Computed values

Formula	Space group	System	Method	Remark	Result
hexagonal La2O3	P-3m1	F on O's site next to Zr on La's site, charge 0, on the O site with 6 La at 2.73 Å, atom: O with 1 Zr at 2.13 Å and 4 La at 2.72 to 2.77 Å, 2.1 Å from the defect	HSE06 ΔSCF on r2SCAN geometries	such values missed their lab check	ΔE_B(O 1s) relative to the same site in the perfect lattice 0.42 eV; O 1s binding energy minus its site-averaged value in the defect-free lattice 0.16 eV
clean (111) surface of palladium	-	O atom (bonded to C, and to Pd of the surface) of intact adsorbed acetic acid, adsorbate coverage of 0.95 per nm²	r2SCAN ΔSCF on r2SCAN+rVV10 geometries	not checked against measurements	ΔBE(O 1s) vs. O bonded to C in AcOH(g) (adsorbate-free surface work function Φ added) -1.08 eV; O 1s BE shift, initial-state part (adsorbate-free surface WF added, reference: O bonded to C in gas-phase AcOH) 1.92 eV; O 1s BE shift due to final-state effects, referenced to O bound to C in AcOH vapor (WF of the adsorbate-free surface added to the BE) -3.00 eV